First-principles data

When In₄IrPt₃Sr₂ [P4̄m2] (constrained to the Sr₂IrPt₃Al₄ lattice) is calculated with GAM (remark: doubtful), the density of electronic states g(E) within roughly 0.2 eV on either side of the Fermi level is 0.396 states/eV per atom.
When Ni₂Si₄TaZr [P4mm] is calculated with revTPSS, the density of electronic states g(E) within roughly 0.2 eV on either side of the Fermi level is 0.570 states/eV per atom, the electron spin polarization in an energy window around EF is -3.79 % and the max. atomic spin moment ms is 0.286 μ_B.
When IrMoNi [P2₁/m] is calculated with TM, the density of electronic states g(E) within roughly 0.2 eV on either side of the Fermi level is 0.766 states/eV per atom.
When MgAg4Sn [F-43m] is calculated with r2SCAN meta-GGA, the density of electronic states g(E) within roughly 0.2 eV on either side of the Fermi level is 0.161 states/eV per atom.